DFT results

RPBE run on Zr diffusion along the Σ7 (21-30)[0001] symmetric tilt grain boundary in hcp Ru (remark: the same calculation in r2SCAN missed its lab check) finished: Arrhenius activation energy for diffusion along [0001], including any point-defect formation term = 3.67 eV, Arrhenius activation energy for diffusion along [4-510], including any point-defect formation term = 4.73 eV
rev-vdW-DF2 run on Cl migration in bulk Cu (remark: the same calculation in r2SCAN missed its lab check) finished: activation energy for diffusion (including any defect formation energy) = 1.38 eV
RPBE run on Bi migration in bulk Rh (remark: the same calculation in r2SCAN missed its lab check) finished: activation energy for diffusion (including any defect formation energy) = 2.94 eV